Computed values

V2WRh9 (P4/mmm) was studied in DFT-r2SCAN, where its absorption of a small sphere in water (400 to 700 nm) equals 5.8 μm²/μm³ and its absorption of a small sphere in water (700 to 1350 nm) equals 2.0 μm²/μm³.
Within r²SCAN+rVV10, Na3AsSe3 (P2_13) is found to have an electron effective mass of 6.30 m_e.
La4PtSe2S (P2/m) was studied in r²SCAN+rVV10, where its interband ε2 (3 eV) equals 4.3 and its interband ε2 (5 eV) equals 7.1.
Y6Ge2SiTe3 (C2/m) was studied in r²SCAN+rVV10, where its elastic constant (C44) equals 65.7 GPa, its elastic constant (C55) equals 39.4 GPa, its elastic constant (C66) equals 32.8 GPa, its elastic constant (C15) equals 14.5 GPa, its elastic constant (C25) equals -7.1 GPa and its elastic constant (C35) equals -7.1 GPa.
CuHP2O6 (C2/c) was studied in r²SCAN+rVV10, where its electrons per atom (filled shells, Cu 3d) equals 9.7, its band centre from the valence band top (filled shells, Cu 3d) equals -0.94 eV, its electrons per atom (filled shells, H 1s) equals 0.3, its band centre from the valence band top (filled shells, H 1s) equals -10.68 eV, its electrons per atom (filled shells, P 3p) equals 1.0 and its band centre from the valence band top (filled shells, P 3p) equals -8.32 eV.
Within DFT-r2SCAN, YIrC (P4_2/mmc) is found to have a colour CIELAB (L*) of 76, a colour CIELAB (a*) of -4, a colour CIELAB (b*) of 7 and a colour CIELAB (C*) of 8.
Within DFT-r2SCAN, La2Pt3Ga6 (P-62m) is found to have a reflectance (450 nm) of 44 %, a reflectance (550 nm) of 47 %, a reflectance (633 nm) of 62 % and a reflectance (650 nm) of 64 %.
Within DFT-r2SCAN, Pb(SH)2 (Pm) is found to have an electron mass within layers of 0.19 m_e, an electron density of states mass of 0.46 m_e, an effective density of conduction states at 300 K of 7.9e+18 per cm³, a distance to the next conduction band of 1.35 eV, a hole mass of 0.48 m_e and a hole mass within layers of 0.37 m_e.